Simulation summary

compound  space group  method  result
BaPtAsO₆  P312  r2SCAN  magnitude of the As quadrupole coupling constant 37.1 MHz; highest ν_NQR(As) 18.7 MHz; principal EFG component Vzz at the O site -12.1 ×10²¹ V/m²; O-site field-gradient asymmetry parameter 0.78; magnitude of the O quadrupole coupling constant 7.51 MHz; highest ν_NQR(O) 2.06 MHz
CrB₂O₄  C2/c  r2SCAN+U  magnitude of the B quadrupole coupling constant 0.622 MHz; highest ν_NQR(B) 0.343 MHz
Mg₃Ag₄In₂Ga₂  P3̄m1  r2SCAN  magnitude of the Ga quadrupole coupling constant 15.2 MHz; highest ν_NQR(Ga) 7.59 MHz
Na₃Ba₂B₆O₁₂F  P6₃/m  r2SCAN  magnitude of the Ba quadrupole coupling constant 47.6 MHz; highest ν_NQR(Ba) 23.8 MHz; principal EFG component Vzz at the B site 2.51 ×10²¹ V/m²; B-site field-gradient asymmetry parameter 0.72; magnitude of the B quadrupole coupling constant 2.47 MHz; highest ν_NQR(B) 1.34 MHz